{"formula": "Cu (100)/AgYTe₂ (001) stack", "xc": "r²SCAN+rVV10 with HSE06 band edges", "remark": "this method failed a lab check: a barrier's change between two metals on one substrate", "n-type barrier height [eV]": 0.488, "p-type barrier height [eV]": 0.949}
{"formula": "Al (100)/ZnGa₂O₄ (110) stack", "xc": "r²SCAN+rVV10 with HSE06 band edges", "remark": "this method failed a lab check: a barrier's change between two metals on one substrate", "n-type barrier height [eV]": 0.0790, "p-type barrier height [eV]": 4.34}
{"formula": "HfSi₂ (010)/SrY₂O₄ (001) stack", "xc": "r²SCAN+rVV10 with HSE06 band edges", "remark": "this method failed a lab check: a barrier's change between two metals on one substrate", "n-type barrier height [eV]": 1.62, "p-type barrier height [eV]": 3.68}
{"formula": "ZrSi₂ (010)/LaCuO₂ (011̄2) stack", "xc": "r²SCAN+rVV10 with HSE06 band edges", "remark": "this method failed a lab check: a barrier's change between two metals on one substrate", "n-type barrier height [eV]": 1.55, "p-type barrier height [eV]": 2.27}
{"formula": "CuTe (001)/As₂Se₃ (010) stack", "xc": "r²SCAN+rVV10 with HSE06 band edges", "remark": "this method failed a lab check: a barrier's change between two metals on one substrate", "n-type barrier height [eV]": 1.21, "p-type barrier height [eV]": 0.758}
{"formula": "Mg (0001)/RuAs₂ (001) stack", "xc": "r²SCAN+rVV10 with HSE06 band edges", "remark": "this method failed a lab check: a barrier's change between two metals on one substrate", "n-type barrier height [eV]": 0.641, "p-type barrier height [eV]": 0.357}
{"formula": "hexagonal La (0001)/AgAlTe₂ (101) stack", "xc": "r²SCAN+rVV10 with HSE06 band edges", "remark": "this method failed a lab check: a barrier's change between two metals on one substrate", "n-type barrier height [eV]": 0.592, "p-type barrier height [eV]": 1.37}
{"formula": "TaN/AlGaSb₂ (001)", "xc": "r²SCAN with HSE06 band edges", "remark": "this method failed a lab check: a barrier's change between two contacts on one III–V crystal; this method failed a lab check: a barrier's change between two nitrides or other such compounds on Si or Ge", "n-type barrier height [eV]": 0.337, "p-type barrier height [eV]": 0.511}
{"formula": "Pt₂Si (112)/ZnGeAs₂ (110) stack", "xc": "r²SCAN+rVV10 with HSE06 band edges", "remark": "this method failed a lab check: a barrier's change between two metals on one substrate", "n-type barrier height [eV]": 0.501, "p-type barrier height [eV]": 0.521}
{"formula": "HoMg (100)/Sb₂S₃ (100) stack", "xc": "r²SCAN+rVV10 with HSE06 band edges", "remark": "this method failed a lab check: a barrier's change between two metals on one substrate; 4f levels left out", "n-type barrier height [eV]": 0.795, "p-type barrier height [eV]": 0.989}
{"formula": "Ir (110)/LiZnN (110) stack", "xc": "r²SCAN+rVV10 with HSE06 band edges", "remark": "this method failed a lab check: a barrier's change between two metals on one substrate", "n-type barrier height [eV]": 0.884, "p-type barrier height [eV]": 1.01}
{"formula": "Ag (110)/ZnSnAs₂ (100) stack, fit 3", "xc": "r²SCAN+rVV10 with HSE06 band edges", "remark": "this method failed a lab check: a barrier's change between two metals on one substrate", "n-type barrier height [eV]": 0.280, "p-type barrier height [eV]": 0.364}
{"formula": "Ga (010)–1L WS₂ interface", "xc": "r²SCAN+rVV10 with HSE06 band edges", "remark": "this method failed a lab check: a barrier's change between two contacts, against spectra", "n-type barrier height [eV]": 0.696, "p-type barrier height [eV]": 1.37}
{"formula": "ZrAl₃ (001)/InVO₄ (011) stack", "xc": "r²SCAN+rVV10 with HSE06 band edges", "remark": "this method failed a lab check: a barrier's change between two metals on one substrate", "n-type barrier height [eV]": 0.880, "p-type barrier height [eV]": 3.77}
{"formula": "ZrN (100)–1L GaS interface", "xc": "r²SCAN+rVV10 with HSE06 band edges", "remark": "the sheet didn't stay whole; this method failed a lab check: a barrier's change between two contacts, against spectra", "n-type barrier height [eV]": 0.576, "p-type barrier height [eV]": 2.70}
{"formula": "Cmcm NbB(001) on C2/c Y2SiO5(20-1)", "xc": "r²SCAN+rVV10 with HSE06 band edges", "remark": "this method failed a lab check: a barrier's change between two metals on one substrate", "n-type barrier height [eV]": 1.95, "p-type barrier height [eV]": 4.61}
{"formula": "Fm-3m Au(111) on R-3c AlF3(10-11), fit 2", "xc": "r²SCAN+rVV10 with HSE06 band edges", "remark": "this method failed a lab check: a barrier's change between two metals on one substrate", "n-type barrier height [eV]": 2.23, "p-type barrier height [eV]": 8.52}
{"formula": "Pm-3m Cu3Au(100) on I41/a AgTcO4(001)", "xc": "r²SCAN+rVV10 with HSE06 band edges", "remark": "this method failed a lab check: a barrier's change between two metals on one substrate", "n-type barrier height [eV]": 0.165, "p-type barrier height [eV]": 2.35}
{"formula": "P6/mmm VB2(10-11) on R3m InGaZnO4(11-20)", "xc": "r²SCAN+rVV10 with HSE06 band edges", "remark": "this method failed a lab check: a barrier's change between two metals on one substrate", "n-type barrier height [eV]": -0.0148, "p-type barrier height [eV]": 3.00}
{"formula": "Pd (111)/ScCl₃ (0001) stack", "xc": "r²SCAN+rVV10 with HSE06 band edges", "remark": "this method failed a lab check: a barrier's change between two metals on one substrate", "n-type barrier height [eV]": 1.05, "p-type barrier height [eV]": 4.10}
{"formula": "HfN (100)/AgInO₂ (011̄2) stack", "xc": "r²SCAN+rVV10 with HSE06 band edges", "remark": "this method failed a lab check: a barrier's change between two metals on one substrate", "n-type barrier height [eV]": -0.349, "p-type barrier height [eV]": 1.97}
{"formula": "TiN (100)/SrBi₂O₄ (100) stack", "xc": "r²SCAN+rVV10 with HSE06 band edges", "remark": "this method failed a lab check: a barrier's change between two metals on one substrate", "n-type barrier height [eV]": 0.203, "p-type barrier height [eV]": 3.33}
{"formula": "MoP (101̄0)/monoclinic HfZrO₄ (001) [ferroelectric hafnia (100)] stack, fit 2", "xc": "r²SCAN+rVV10 with HSE06 band edges", "remark": "this method failed a lab check: a barrier's change between two metals on one substrate", "n-type barrier height [eV]": 1.48, "p-type barrier height [eV]": 4.24}
{"formula": "Nb (110)/BaAgSb (101̄0) stack", "xc": "r²SCAN+rVV10 with HSE06 band edges", "remark": "this method failed a lab check: a barrier's change between two metals on one substrate", "n-type barrier height [eV]": 0.392, "p-type barrier height [eV]": -0.0375}
{"formula": "ZrSiSe (001)/RuAl₂ (101) stack", "xc": "r²SCAN+rVV10 with HSE06 band edges", "remark": "this method failed a lab check: a barrier's change between two metals on one substrate", "n-type barrier height [eV]": 0.630, "p-type barrier height [eV]": -0.0360}
{"formula": "Mg (0001)/Ge (110) stack, fit 4", "xc": "r²SCAN+rVV10 with HSE06 band edges", "remark": "this method failed a lab check: a barrier's change between two metals on one substrate", "n-type barrier height [eV]": 0.547, "p-type barrier height [eV]": 0.124}
{"formula": "Pt (100)/AlGaN₂ (010) [wurtzite (10-10)] stack", "xc": "r²SCAN+rVV10 with HSE06 band edges", "remark": "this method failed a lab check: a barrier's change between two metals on one substrate", "n-type barrier height [eV]": 2.65, "p-type barrier height [eV]": 1.74}
{"formula": "Ga (010)–1L PtSe₂ interface", "xc": "r²SCAN+rVV10 with HSE06 band edges", "remark": "this method failed a lab check: a barrier's change between two contacts, against spectra", "n-type barrier height [eV]": 0.881, "p-type barrier height [eV]": 0.861}
{"formula": "Sc on InAlP2(001)", "xc": "r²SCAN with HSE06 band edges", "remark": "this method failed a lab check: a barrier's change between two contacts on one III–V crystal; this method failed a lab check: a barrier's change between two nitrides or other such compounds on Si or Ge", "n-type barrier height [eV]": 0.632, "p-type barrier height [eV]": 1.60}
{"formula": "Rh (111)/RhF₃ (011̄2) stack", "xc": "r²SCAN+rVV10 with HSE06 band edges", "remark": "this method failed a lab check: a barrier's change between two metals on one substrate", "n-type barrier height [eV]": 1.79, "p-type barrier height [eV]": 1.41}
{"formula": "Nb₄O₅ (100)/AlInP₂ (100) [zincblende (110)] stack", "xc": "r²SCAN+rVV10 with HSE06 band edges", "remark": "this method failed a lab check: a barrier's change between two metals on one substrate", "n-type barrier height [eV]": 1.16, "p-type barrier height [eV]": 1.02}
{"formula": "Ti₂O₃ (0001)/ZnTe (111)B stack", "xc": "r²SCAN+rVV10 with HSE06 band edges", "remark": "this method failed a lab check: a barrier's change between two metals on one substrate", "n-type barrier height [eV]": 0.579, "p-type barrier height [eV]": 1.45}